First-principles data

Formula  Case  Theory  Remark  Result
near-interface V_N, Si$_3$N$_4$ on the polar faces of GaN  depth 5.1 Å in a-Si$_3$N$_4$ from interface 1 with the Ga face (0001) of GaN, site with 3 Si neighbours  TASK  one site in one model; includes a wider rearrangement of the stack; the same calculation in HSE06 missed its lab check  transition level above valence band of GaN (+1/0) 2.16 eV; transition level above valence band of GaN (0/-1) 2.67 eV
near-interface V_O, SiO$_2$ on the polar faces of GaN  0.7 Å inside the a-SiO$_2$ layer, measured from interface 1 with the Ga-face (0001) of GaN  DFT (r2SCAN)  one site in one model; the same calculation in HSE06 missed its lab check  transition level above valence band of GaN (+2/0) 1.18 eV
Ga vacancy near the interface of Al2O3 on GaN(0001)  1.6 Å inside GaN from its N-polar (000$\bar{1}$) interface with Al$_2$O$_3$ (interface 2), bonded to 4 N  TASK  one site in one model; a metastable level in HSE06; the defect moves or rebonds away from this site; the same calculation in HSE06 missed its lab check  transition level above valence band of GaN (+2/+1) 1.07 eV; transition level above valence band of GaN (+2/0) 0.79 eV; transition level above valence band of GaN (+1/0) 0.50 eV
interstitial H in the near-interface region of a pseudomorphic Al$_{0.25}$Ga$_{0.75}$N/GaN(0001) heterostructure  5.0 Å into the Al0.25Ga0.75N from interface 1, the Ga face, (0001), of GaN against Al0.25Ga0.75N, bonded to 1 N at charge +1, bonded to 1 Al + 2 Ga at charge -1  hybrid DFT (HSE06)  one site in one model; this method missed its lab check  transition level above valence band of GaN (+1/-1) 2.77 eV; transition level below conduction band of GaN (+1/-1) 0.44 eV; transition level above valence band of Al0.25Ga0.75N (+1/-1) 2.94 eV; transition level below conduction band of Al0.25Ga0.75N (+1/-1) 0.77 eV